Relaxed structures from a DFT study of F on N's site next to Zn on Ga's site in GaN (P63mc)

They can include metastable forms and reference structures, such as a clean host or a free molecule. Learned potentials proposed many of the starting structures, and made any amorphous part.

A periodic cell (FGa77N77Zn, charge +1), relaxed in HSE06:
156
Lattice="11.1469 -2.7582 5.178 -1.5924 -8.2745 10.356 6.3697 -5.5163 -10.356" pbc="T T T"
N 7.962 -6.435 -8.401
Ga 6.369 -7.354 -7.769
N 9.552 -7.358 -5.818
N 12.746 -7.36 -5.816
N 6.372 -7.349 -5.817
N 4.774 -4.595 -5.818
Ga 6.37 -9.184 -5.177
Ga 11.149 -6.46 -5.215
Ga 4.783 -6.436 -5.179
Ga 7.96 -6.435 -5.184
N 6.37 -9.193 -3.226
N 9.553 -9.195 -3.225
N 12.737 -9.195 -3.221
N 15.925 -9.195 -3.228
N 4.777 -6.435 -3.227
N 7.961 -6.439 -3.235
N 11.147 -6.448 -3.227
N 3.183 -3.676 -3.223
N 6.364 -3.673 -3.234
Ga 4.777 -10.11 -2.589
Ga 7.957 -10.113 -2.592
Ga 11.145 -10.116 -2.59
Ga 14.336 -10.117 -2.596
Ga 6.367 -7.356 -2.588
Ga 9.537 -7.36 -2.603
Ga 12.751 -7.365 -2.6
Ga 15.928 -7.36 -2.594
Ga 4.781 -4.599 -2.588
Ga 7.942 -4.606 -2.583
F 11.305 -4.687 -0.688
N 7.898 -4.639 -0.667
N 6.368 -12.873 -0.631
N 4.776 -10.116 -0.636
N 7.955 -10.118 -0.639
N 11.143 -10.105 -0.634
N 14.342 -10.115 -0.642
N 3.182 -7.356 -0.637
N 6.364 -7.367 -0.637
N 12.751 -7.361 -0.641
N 9.546 -7.349 -0.645
N 4.756 -4.599 -0.639
N 3.186 -1.836 -0.629
Ga 4.775 -11.95 0.005
Ga 7.961 -11.957 0.004
Ga 14.337 -11.954 -0.004
Ga 11.141 -11.948 0.003
Ga 3.19 -9.193 -0.004
Ga 6.362 -9.197 -0.001
Ga 9.537 -9.217 -0.001
Ga 12.757 -9.226 -0.001
Ga 4.776 -6.437 -0.003
Ga 7.939 -6.426 0.007
Ga 14.345 -6.442 0.011
Ga 3.179 -3.677 0.005
Ga 6.348 -3.687 -0.007
Ga 1.592 -0.921 0.006
Ga 11.148 -6.659 0.071
N 14.332 -11.95 1.95
N 9.554 -9.187 1.949
N 12.741 -9.19 1.949
N 9.556 -14.708 1.961
N 4.777 -11.951 1.956
N 7.963 -11.951 1.959
N 11.145 -11.949 1.96
N 3.185 -9.193 1.951
N 6.369 -9.193 1.951
N 1.593 -6.435 1.954
N 4.775 -6.435 1.951
N 7.958 -6.436 1.956
N 11.149 -6.434 1.951
N 3.184 -3.678 1.954
N 6.37 -3.681 1.951
N 9.556 -3.679 2.028
Ga 6.367 -12.872 2.585
Ga 9.555 -12.871 2.591
Ga 12.744 -12.873 2.582
Ga 4.781 -10.113 2.583
Ga 7.959 -10.109 2.584
Ga 11.147 -10.108 2.583
Ga 14.336 -10.115 2.589
Ga 3.187 -7.352 2.586
Ga 6.365 -7.354 2.588
Ga 9.534 -7.355 2.602
Ga 12.754 -7.36 2.606
Ga 1.592 -4.592 2.586
Ga 4.778 -4.596 2.587
Ga 7.962 -4.598 2.606
Ga 11.132 -4.587 2.595
Ga 3.183 -1.84 2.583
Ga 6.377 -1.843 2.579
N 6.365 -12.87 4.539
N 12.745 -12.872 4.539
N 1.606 -10.119 4.537
N 4.785 -10.115 4.535
N 7.963 -10.105 4.537
N 11.149 -10.104 4.537
N 3.182 -7.355 4.542
N 6.367 -7.353 4.54
N 9.554 -7.351 4.543
N 12.734 -7.353 4.545
N 1.592 -4.59 4.539
N 4.775 -4.596 4.542
N 11.155 -4.601 4.543
N 14.332 -15.624 4.558
N 9.554 -12.869 4.566
N 7.957 -4.602 4.558
Ga 11.169 -11.938 5.141
Ga 12.741 -14.711 5.176
Ga 4.774 -11.952 5.175
Ga 7.94 -11.937 5.151
Ga 3.222 -9.189 5.181
Ga 6.371 -9.187 5.176
Ga 9.556 -9.188 5.174
Ga 12.744 -9.191 5.178
Ga 1.608 -6.41 5.179
Ga 4.779 -6.433 5.178
Ga 7.957 -6.437 5.184
Ga 11.144 -6.434 5.184
Ga 3.186 -3.679 5.175
Ga 6.369 -3.684 5.179
Ga 9.555 -3.679 5.172
N 12.737 -14.709 7.134
N 7.95 -11.944 7.134
N 11.158 -11.945 7.129
N 3.182 -9.194 7.13
N 6.364 -9.191 7.123
N 9.558 -9.191 7.122
N 1.589 -6.439 7.128
N 4.773 -6.434 7.13
N 7.961 -6.44 7.134
N 11.146 -6.435 7.132
Ga 9.552 -12.869 7.485
Ga 12.754 -12.876 7.756
Ga 1.607 -10.122 7.787
Ga 4.78 -10.114 7.77
Ga 7.96 -10.089 7.774
Ga 11.145 -10.095 7.755
Ga 3.185 -7.354 7.77
Ga 6.366 -7.353 7.768
Ga 9.555 -7.352 7.77
Ga -0.007 -7.337 7.783
N 4.778 -10.112 9.722
N 11.141 -10.109 9.713
N 7.969 -10.034 9.69
N 3.183 -7.353 9.722
N 6.361 -7.333 9.719
N 9.566 -7.345 9.72
Ga 6.368 -9.17 10.349
Ga 11.343 -11.842 10.429
Ga 3.189 -9.192 10.361
Ga 9.538 -9.18 10.365
Zn 7.713 -11.807 10.453
N 11.148 -11.954 12.309
N 6.373 -9.193 12.307
N 9.555 -9.192 12.314
Ga 7.964 -10.113 12.961

A periodic cell (FGa77N77Zn, charge -1), relaxed in HSE06:
156
Lattice="11.1469 -2.7582 5.178 -1.5924 -8.2745 10.356 6.3697 -5.5163 -10.356" pbc="T T T"
N 7.958 -6.434 -8.403
Ga 6.363 -7.359 -7.777
N 4.756 -4.606 -5.853
N 6.366 -7.362 -5.826
N 9.558 -7.358 -5.825
N 12.738 -7.346 -5.803
Ga 6.363 -9.199 -5.173
Ga 9.552 -9.195 -5.173
Ga 7.961 -6.454 -5.219
Ga 4.777 -6.436 -5.188
Ga 11.147 -6.434 -5.184
N 6.296 -3.648 -3.341
N 6.375 -9.169 -3.219
N 9.552 -9.186 -3.224
N 12.737 -9.196 -3.225
N 15.921 -9.198 -3.232
N 4.784 -6.434 -3.24
N 7.968 -6.426 -3.248
N 11.145 -6.437 -3.234
N 3.167 -3.668 -3.244
Ga 7.932 -4.55 -2.928
Ga 4.785 -10.101 -2.588
Ga 7.961 -10.102 -2.586
Ga 11.146 -10.114 -2.587
Ga 14.328 -10.121 -2.595
Ga 12.737 -7.358 -2.594
Ga 15.912 -7.358 -2.617
Ga 6.379 -7.326 -2.562
Ga 9.56 -7.349 -2.569
Ga 4.759 -4.591 -2.605
F 7.774 -3.744 -1.239
N 4.708 -4.618 -0.684
N 11.175 -4.615 -0.652
N 6.364 -12.863 -0.635
N 4.798 -10.084 -0.634
N 7.959 -10.094 -0.636
N 11.162 -10.129 -0.636
N 14.339 -10.12 -0.641
N 3.199 -7.351 -0.637
N 9.595 -7.4 -0.637
N 12.751 -7.366 -0.644
N 6.44 -7.275 -0.619
N 3.169 -1.828 -0.64
Ga 11.157 -11.965 -0.01
Ga 14.336 -11.959 -0.001
Ga 4.779 -11.931 -0.008
Ga 7.945 -11.924 -0.002
Ga 3.192 -9.182 -0.01
Ga 9.568 -9.203 -0.001
Ga 12.746 -9.202 -0.004
Ga 6.396 -9.125 -0.008
Ga 11.155 -6.452 -0.007
Ga 4.808 -6.407 -0.006
Ga 14.326 -6.433 -0.013
Ga 9.488 -3.872 0.045
Ga 3.172 -3.681 -0.016
Ga 1.585 -0.914 -0.003
Ga 8.106 -6.251 0.054
Zn 6.17 -3.542 0.078
N 11.154 -11.954 1.946
N 4.773 -11.945 1.948
N 3.179 -9.186 1.942
N 6.371 -9.184 1.943
N 3.183 -3.68 1.947
N 9.548 -14.705 1.952
N 7.959 -11.944 1.954
N 14.337 -11.947 1.953
N 9.567 -9.201 1.954
N 12.746 -9.195 1.951
N 7.968 -6.466 2.034
N 1.589 -6.434 1.951
N 4.778 -6.433 1.956
N 11.145 -6.438 1.953
N 6.375 -3.679 2.037
N 9.559 -3.675 2.006
Ga 6.367 -12.867 2.575
Ga 9.561 -12.87 2.571
Ga 12.746 -12.875 2.579
Ga 4.778 -10.095 2.562
Ga 7.963 -10.097 2.574
Ga 11.155 -10.117 2.587
Ga 14.342 -10.107 2.59
Ga 6.37 -7.352 2.6
Ga 9.56 -7.366 2.608
Ga 12.736 -7.353 2.586
Ga 3.187 -7.346 2.582
Ga 1.593 -4.595 2.589
Ga 4.784 -4.596 2.6
Ga 7.958 -4.61 2.604
Ga 11.148 -4.601 2.598
Ga 3.188 -1.842 2.575
Ga 6.372 -1.841 2.594
N 14.334 -15.617 4.549
N 6.366 -12.865 4.537
N 9.57 -12.873 4.52
N 12.748 -12.866 4.535
N 1.596 -10.11 4.532
N 4.774 -10.087 4.507
N 7.965 -10.097 4.523
N 11.151 -10.113 4.543
N 12.719 -7.354 4.539
N 3.179 -7.345 4.537
N 1.589 -4.592 4.543
N 6.359 -7.359 4.56
N 9.557 -7.364 4.564
N 4.768 -4.6 4.559
N 7.962 -4.6 4.57
N 11.145 -4.6 4.553
Ga 4.732 -11.926 5.093
Ga 7.992 -11.934 5.116
Ga 12.737 -14.703 5.172
Ga 11.157 -11.951 5.171
Ga 3.18 -9.183 5.17
Ga 6.369 -9.197 5.184
Ga 9.557 -9.198 5.191
Ga 12.75 -9.192 5.173
Ga 1.587 -6.432 5.178
Ga 4.772 -6.438 5.188
Ga 7.958 -6.441 5.181
Ga 11.14 -6.439 5.186
Ga 6.368 -3.677 5.173
Ga 9.551 -3.674 5.171
N 12.732 -14.704 7.122
N 11.148 -11.952 7.123
N 7.995 -11.948 7.058
N 3.17 -9.18 7.115
N 6.373 -9.214 7.133
N 9.545 -9.208 7.145
N 1.585 -6.424 7.13
N 4.776 -6.441 7.14
N 7.96 -6.446 7.138
N 11.142 -6.441 7.139
Ga 9.557 -12.877 7.758
Ga 12.74 -12.867 7.76
Ga 1.588 -10.107 7.76
Ga 4.76 -10.109 7.78
Ga 7.954 -10.143 7.805
Ga 11.146 -10.115 7.769
Ga -0.004 -7.351 7.766
Ga 6.369 -7.373 7.774
Ga 9.549 -7.367 7.776
Ga 3.176 -7.349 7.77
N 11.149 -10.114 9.721
N 4.724 -9.97 9.696
N 6.387 -7.363 9.723
N 9.555 -7.374 9.729
N 3.158 -7.308 9.719
N 7.966 -10.194 9.76
Ga 6.363 -9.226 10.347
Ga 3.158 -9.146 10.349
Ga 11.144 -11.952 10.352
Ga 9.532 -9.23 10.363
N 11.14 -11.947 12.307
N 6.37 -9.194 12.311
N 9.556 -9.183 12.318
Ga 7.961 -10.111 12.943

A periodic cell (FGa77N77Zn, charge +1), relaxed in DD-r2SCAN (18.4% exact exchange):
156
Lattice="11.0986 -2.7462 5.1569 -1.5855 -8.2385 10.3138 6.342 -5.4924 -10.3138" pbc="T T T"
N 7.928 -6.408 -8.366
Ga 6.341 -7.323 -7.737
N 6.344 -7.318 -5.794
N 9.51 -7.326 -5.793
N 12.69 -7.329 -5.792
N 4.753 -4.576 -5.794
Ga 6.342 -9.145 -5.156
Ga 4.762 -6.408 -5.157
Ga 7.925 -6.408 -5.163
Ga 11.1 -6.432 -5.192
N 6.342 -9.154 -3.213
N 9.511 -9.156 -3.212
N 12.681 -9.155 -3.208
N 15.855 -9.155 -3.215
N 4.756 -6.407 -3.214
N 7.926 -6.411 -3.222
N 11.098 -6.42 -3.211
N 3.169 -3.66 -3.21
N 6.336 -3.658 -3.221
Ga 4.756 -10.066 -2.578
Ga 7.922 -10.07 -2.581
Ga 11.096 -10.072 -2.579
Ga 14.274 -10.074 -2.585
Ga 6.34 -7.325 -2.577
Ga 9.495 -7.329 -2.592
Ga 12.695 -7.333 -2.588
Ga 15.859 -7.328 -2.583
Ga 4.76 -4.58 -2.576
Ga 7.907 -4.586 -2.572
F 11.25 -4.664 -0.686
N 7.865 -4.62 -0.664
N 6.341 -12.818 -0.628
N 4.755 -10.073 -0.634
N 7.921 -10.075 -0.636
N 11.095 -10.061 -0.631
N 14.279 -10.071 -0.639
N 3.168 -7.324 -0.635
N 6.336 -7.336 -0.635
N 9.505 -7.317 -0.642
N 12.694 -7.327 -0.639
N 4.736 -4.58 -0.636
N 3.172 -1.829 -0.627
Ga 4.754 -11.9 0.005
Ga 7.926 -11.906 0.005
Ga 11.093 -11.897 0.004
Ga 14.274 -11.903 -0.003
Ga 3.176 -9.153 -0.004
Ga 6.335 -9.157 -0.001
Ga 9.495 -9.176 -0.001
Ga 12.7 -9.185 0
Ga 4.755 -6.41 -0.003
Ga 7.905 -6.399 0.007
Ga 14.282 -6.415 0.012
Ga 3.166 -3.662 0.005
Ga 6.323 -3.672 -0.006
Ga 1.585 -0.917 0.007
Ga 11.099 -6.624 0.069
N 4.756 -11.9 1.947
N 14.27 -11.899 1.942
N 3.171 -9.153 1.944
N 6.341 -9.154 1.943
N 9.513 -9.148 1.941
N 12.685 -9.15 1.941
N 1.585 -6.408 1.946
N 4.754 -6.408 1.943
N 7.924 -6.409 1.948
N 11.1 -6.406 1.942
N 3.17 -3.662 1.946
N 6.342 -3.666 1.943
N 9.515 -14.645 1.953
N 7.929 -11.9 1.951
N 11.096 -11.898 1.952
N 9.516 -3.664 2.018
Ga 6.34 -12.816 2.575
Ga 9.513 -12.815 2.581
Ga 12.688 -12.818 2.572
Ga 4.76 -10.07 2.573
Ga 7.924 -10.066 2.574
Ga 11.099 -10.065 2.574
Ga 14.273 -10.071 2.578
Ga 3.173 -7.321 2.576
Ga 6.337 -7.323 2.578
Ga 9.493 -7.323 2.592
Ga 12.698 -7.328 2.596
Ga 1.585 -4.573 2.576
Ga 4.758 -4.577 2.577
Ga 7.927 -4.579 2.594
Ga 11.084 -4.568 2.586
Ga 3.17 -1.833 2.573
Ga 6.349 -1.836 2.57
N 14.27 -15.557 4.538
N 6.338 -12.815 4.521
N 9.513 -12.814 4.547
N 12.689 -12.817 4.521
N 1.596 -10.076 4.518
N 4.763 -10.072 4.517
N 7.929 -10.062 4.519
N 11.101 -10.061 4.519
N 3.167 -7.324 4.523
N 6.339 -7.322 4.522
N 9.512 -7.32 4.524
N 12.678 -7.322 4.526
N 1.584 -4.571 4.521
N 4.754 -4.577 4.523
N 7.922 -4.583 4.539
N 11.107 -4.581 4.525
Ga 7.906 -11.886 5.132
Ga 11.119 -11.887 5.123
Ga 12.686 -14.648 5.155
Ga 4.753 -11.901 5.154
Ga 3.206 -9.15 5.16
Ga 12.688 -9.152 5.157
Ga 6.343 -9.148 5.155
Ga 9.514 -9.149 5.154
Ga 1.6 -6.384 5.158
Ga 4.758 -6.406 5.157
Ga 7.923 -6.41 5.163
Ga 11.096 -6.406 5.164
Ga 3.172 -3.664 5.154
Ga 6.342 -3.669 5.158
Ga 9.513 -3.664 5.151
N 12.681 -14.646 7.105
N 7.916 -11.893 7.107
N 11.109 -11.894 7.102
N 3.168 -9.155 7.1
N 6.336 -9.152 7.094
N 9.516 -9.151 7.093
N 1.582 -6.412 7.099
N 4.752 -6.407 7.101
N 7.926 -6.412 7.105
N 11.098 -6.408 7.103
Ga 9.51 -12.814 7.464
Ga 12.699 -12.821 7.725
Ga 4.759 -10.07 7.739
Ga 11.096 -10.052 7.724
Ga 7.925 -10.046 7.743
Ga 3.171 -7.323 7.739
Ga 6.338 -7.322 7.737
Ga 9.513 -7.32 7.739
Ga 1.599 -10.078 7.755
Ga -0.007 -7.306 7.752
N 4.757 -10.069 9.682
N 11.092 -10.066 9.673
N 7.935 -9.993 9.651
N 3.169 -7.322 9.683
N 6.333 -7.303 9.68
N 9.524 -7.313 9.681
Ga 3.176 -9.153 10.319
Ga 6.341 -9.133 10.307
Ga 9.497 -9.141 10.323
Zn 7.688 -11.762 10.407
Ga 11.288 -11.794 10.385
N 11.099 -11.904 12.258
N 6.346 -9.154 12.257
N 9.513 -9.152 12.264
Ga 7.93 -10.07 12.908

A periodic cell (FGa77N77Zn, charge -1), relaxed in DD-r2SCAN (18.4% exact exchange):
156
Lattice="11.0986 -2.7462 5.1569 -1.5855 -8.2385 10.3138 6.342 -5.4924 -10.3138" pbc="T T T"
N 7.923 -6.409 -8.367
Ga 6.335 -7.329 -7.743
N 6.338 -7.332 -5.799
N 9.515 -7.328 -5.799
N 12.682 -7.317 -5.778
N 4.735 -4.589 -5.828
Ga 4.756 -6.41 -5.164
Ga 7.926 -6.427 -5.193
Ga 11.098 -6.408 -5.16
Ga 6.335 -9.161 -5.149
Ga 9.511 -9.157 -5.15
N 6.267 -3.634 -3.326
N 12.681 -9.158 -3.21
N 15.852 -9.161 -3.217
N 6.347 -9.131 -3.203
N 9.51 -9.149 -3.208
N 4.763 -6.408 -3.225
N 7.933 -6.399 -3.231
N 11.096 -6.412 -3.219
N 3.153 -3.655 -3.228
Ga 7.895 -4.531 -2.911
Ga 4.764 -10.059 -2.575
Ga 7.926 -10.06 -2.572
Ga 11.097 -10.073 -2.573
Ga 14.266 -10.079 -2.582
Ga 9.518 -7.32 -2.555
Ga 12.681 -7.328 -2.582
Ga 15.843 -7.328 -2.605
Ga 4.738 -4.573 -2.592
Ga 6.351 -7.296 -2.548
F 7.739 -3.714 -1.238
N 4.691 -4.6 -0.679
N 6.336 -12.81 -0.63
N 7.924 -10.052 -0.631
N 11.113 -10.087 -0.632
N 14.277 -10.078 -0.636
N 4.778 -10.042 -0.63
N 9.553 -7.37 -0.631
N 3.186 -7.321 -0.632
N 12.696 -7.337 -0.64
N 6.414 -7.244 -0.613
N 11.123 -4.598 -0.648
N 3.155 -1.822 -0.636
Ga 4.758 -11.881 -0.006
Ga 7.91 -11.874 0.001
Ga 11.108 -11.915 -0.007
Ga 14.273 -11.909 0.002
Ga 9.525 -9.165 0.003
Ga 12.691 -9.164 -0.002
Ga 3.178 -9.144 -0.008
Ga 6.369 -9.087 -0.005
Ga 4.789 -6.381 -0.003
Ga 11.108 -6.427 -0.005
Ga 14.264 -6.407 -0.011
Ga 9.436 -3.865 0.044
Ga 3.16 -3.666 -0.014
Ga 1.577 -0.913 -0.001
Ga 8.072 -6.223 0.056
Zn 6.151 -3.53 0.076
N 9.506 -14.643 1.947
N 4.752 -11.896 1.942
N 7.924 -11.894 1.948
N 11.105 -11.904 1.94
N 14.275 -11.897 1.948
N 9.525 -9.164 1.949
N 12.69 -9.157 1.946
N 3.165 -9.148 1.936
N 6.343 -9.146 1.937
N 1.581 -6.408 1.945
N 4.758 -6.407 1.949
N 11.096 -6.413 1.947
N 3.169 -3.666 1.941
N 7.933 -6.441 2.027
N 6.348 -3.666 2.027
N 9.516 -3.662 1.998
Ga 6.339 -12.814 2.567
Ga 9.519 -12.816 2.563
Ga 12.69 -12.821 2.571
Ga 4.757 -10.053 2.553
Ga 7.928 -10.056 2.567
Ga 11.106 -10.076 2.579
Ga 14.28 -10.066 2.582
Ga 3.173 -7.316 2.574
Ga 6.342 -7.323 2.592
Ga 9.518 -7.337 2.6
Ga 12.68 -7.323 2.578
Ga 1.586 -4.578 2.581
Ga 4.764 -4.578 2.591
Ga 7.923 -4.593 2.598
Ga 11.098 -4.583 2.589
Ga 3.174 -1.836 2.568
Ga 6.344 -1.836 2.584
N 14.272 -15.552 4.532
N 6.338 -12.812 4.521
N 9.529 -12.82 4.504
N 12.692 -12.812 4.518
N 1.587 -10.068 4.516
N 7.93 -10.056 4.507
N 11.103 -10.071 4.527
N 4.752 -10.045 4.491
N 3.165 -7.316 4.52
N 6.331 -7.329 4.544
N 9.516 -7.334 4.547
N 12.665 -7.324 4.523
N 1.582 -4.574 4.527
N 4.747 -4.582 4.542
N 11.096 -4.582 4.535
N 7.927 -4.582 4.554
Ga 4.71 -11.876 5.074
Ga 7.957 -11.885 5.099
Ga 12.682 -14.641 5.152
Ga 11.108 -11.901 5.153
Ga 6.341 -9.159 5.166
Ga 9.515 -9.161 5.173
Ga 12.695 -9.154 5.154
Ga 3.165 -9.145 5.151
Ga 1.579 -6.406 5.159
Ga 4.751 -6.412 5.169
Ga 7.924 -6.416 5.163
Ga 11.092 -6.413 5.167
Ga 6.339 -3.663 5.155
Ga 9.509 -3.66 5.152
N 7.96 -11.899 7.033
N 12.676 -14.643 7.095
N 11.099 -11.902 7.096
N 6.345 -9.177 7.107
N 9.503 -9.17 7.118
N 3.155 -9.141 7.088
N 1.578 -6.398 7.103
N 4.755 -6.415 7.113
N 7.925 -6.421 7.111
N 11.093 -6.416 7.112
Ga 9.515 -12.824 7.73
Ga 12.684 -12.814 7.731
Ga 1.581 -10.066 7.731
Ga 11.097 -10.074 7.74
Ga -0.004 -7.321 7.737
Ga 3.161 -7.319 7.741
Ga 6.341 -7.343 7.745
Ga 9.508 -7.338 7.747
Ga 4.738 -10.067 7.751
Ga 7.919 -10.101 7.777
N 7.931 -10.154 9.723
N 11.1 -10.073 9.684
N 4.702 -9.927 9.659
N 3.144 -7.278 9.682
N 6.359 -7.333 9.686
N 9.513 -7.345 9.692
Ga 11.093 -11.903 10.312
Ga 6.335 -9.188 10.307
Ga 9.49 -9.193 10.324
Ga 3.143 -9.108 10.311
N 11.091 -11.898 12.259
N 6.342 -9.156 12.263
N 9.514 -9.146 12.27
Ga 7.926 -10.07 12.892

A periodic cell (FGa77N77Zn, charge +1), relaxed in r2SCAN:
156
Lattice="11.1433 -2.7573 5.1844 -1.5919 -8.2718 10.3687 6.3676 -5.5145 -10.3687" pbc="T T T"
N 7.959 -6.434 -8.413
Ga 6.367 -7.352 -7.777
N 9.549 -7.356 -5.826
N 12.741 -7.358 -5.824
N 6.37 -7.348 -5.825
N 4.772 -4.594 -5.826
Ga 6.367 -9.182 -5.182
Ga 11.145 -6.457 -5.219
Ga 4.781 -6.434 -5.184
Ga 7.957 -6.434 -5.189
N 6.367 -9.191 -3.231
N 9.55 -9.192 -3.23
N 12.732 -9.192 -3.226
N 15.919 -9.192 -3.233
N 4.776 -6.433 -3.232
N 7.958 -6.437 -3.24
N 11.143 -6.447 -3.23
N 3.182 -3.676 -3.228
N 6.362 -3.673 -3.239
Ga 4.775 -10.107 -2.591
Ga 7.954 -10.11 -2.594
Ga 11.141 -10.113 -2.591
Ga 14.331 -10.114 -2.598
Ga 6.365 -7.354 -2.59
Ga 9.534 -7.358 -2.605
Ga 12.746 -7.362 -2.601
Ga 15.923 -7.358 -2.596
Ga 4.78 -4.599 -2.589
Ga 7.94 -4.605 -2.584
F 11.292 -4.68 -0.692
N 7.9 -4.637 -0.668
N 6.366 -12.869 -0.633
N 4.774 -10.114 -0.638
N 7.953 -10.115 -0.64
N 11.14 -10.102 -0.636
N 14.336 -10.112 -0.643
N 3.182 -7.354 -0.639
N 6.362 -7.365 -0.639
N 12.746 -7.357 -0.643
N 9.542 -7.347 -0.647
N 4.756 -4.598 -0.64
N 3.185 -1.836 -0.632
Ga 7.958 -11.954 0.005
Ga 14.332 -11.951 -0.002
Ga 4.773 -11.948 0.006
Ga 11.138 -11.946 0.004
Ga 3.189 -9.19 -0.003
Ga 6.36 -9.194 0.001
Ga 9.534 -9.214 0.001
Ga 12.751 -9.223 0.001
Ga 4.774 -6.436 -0.001
Ga 7.937 -6.424 0.008
Ga 14.34 -6.441 0.013
Ga 3.179 -3.677 0.006
Ga 6.349 -3.686 -0.005
Ga 1.591 -0.921 0.007
Ga 11.143 -6.652 0.071
N 9.553 -14.705 1.961
N 4.775 -11.948 1.957
N 7.96 -11.948 1.959
N 11.141 -11.946 1.96
N 14.327 -11.947 1.951
N 3.183 -9.19 1.953
N 6.366 -9.191 1.953
N 9.551 -9.185 1.951
N 12.736 -9.188 1.951
N 1.592 -6.434 1.955
N 4.773 -6.434 1.952
N 7.955 -6.435 1.957
N 11.145 -6.432 1.953
N 3.183 -3.677 1.955
N 6.368 -3.681 1.952
N 9.553 -3.679 2.026
Ga 6.365 -12.868 2.589
Ga 9.551 -12.867 2.594
Ga 12.739 -12.87 2.586
Ga 4.779 -10.111 2.588
Ga 7.956 -10.107 2.589
Ga 11.144 -10.106 2.588
Ga 14.331 -10.112 2.593
Ga 3.186 -7.351 2.59
Ga 6.363 -7.352 2.593
Ga 9.531 -7.353 2.606
Ga 12.75 -7.358 2.61
Ga 1.591 -4.591 2.59
Ga 4.777 -4.595 2.592
Ga 7.96 -4.597 2.609
Ga 11.128 -4.586 2.597
Ga 3.182 -1.84 2.588
Ga 6.375 -1.843 2.584
N 6.363 -12.867 4.544
N 12.74 -12.869 4.544
N 1.603 -10.116 4.541
N 4.782 -10.113 4.54
N 7.961 -10.103 4.542
N 11.145 -10.102 4.542
N 3.181 -7.353 4.546
N 6.365 -7.352 4.545
N 12.73 -7.352 4.55
N 9.55 -7.349 4.548
N 1.591 -4.589 4.544
N 4.774 -4.596 4.546
N 11.151 -4.6 4.547
N 14.327 -15.62 4.562
N 9.551 -12.866 4.568
N 7.954 -4.601 4.562
Ga 12.737 -14.707 5.184
Ga 4.773 -11.949 5.183
Ga 7.939 -11.935 5.16
Ga 11.163 -11.936 5.151
Ga 3.219 -9.187 5.188
Ga 6.368 -9.185 5.184
Ga 9.552 -9.186 5.182
Ga 12.74 -9.189 5.185
Ga 1.607 -6.409 5.186
Ga 4.778 -6.431 5.185
Ga 7.955 -6.435 5.192
Ga 11.141 -6.432 5.191
Ga 3.185 -3.678 5.183
Ga 6.367 -3.683 5.186
Ga 9.552 -3.679 5.179
N 12.732 -14.705 7.142
N 7.947 -11.94 7.143
N 11.154 -11.942 7.138
N 3.181 -9.191 7.138
N 6.362 -9.189 7.131
N 9.555 -9.188 7.13
N 1.588 -6.437 7.136
N 4.771 -6.433 7.138
N 7.958 -6.438 7.142
N 11.142 -6.433 7.14
Ga 9.548 -12.865 7.508
Ga 12.749 -12.873 7.767
Ga 1.606 -10.119 7.797
Ga 4.779 -10.111 7.781
Ga 7.958 -10.087 7.786
Ga 11.14 -10.092 7.765
Ga 3.184 -7.352 7.781
Ga 6.364 -7.352 7.779
Ga -0.007 -7.335 7.794
Ga 9.552 -7.35 7.781
N 4.776 -10.11 9.732
N 11.137 -10.105 9.723
N 7.968 -10.037 9.702
N 3.182 -7.352 9.733
N 6.359 -7.333 9.73
N 9.562 -7.343 9.731
Ga 11.334 -11.84 10.441
Ga 3.189 -9.19 10.375
Ga 6.367 -9.17 10.363
Ga 9.535 -9.178 10.379
Zn 7.715 -11.807 10.466
N 11.144 -11.951 12.323
N 6.371 -9.191 12.321
N 9.551 -9.189 12.328
Ga 7.962 -10.111 12.977
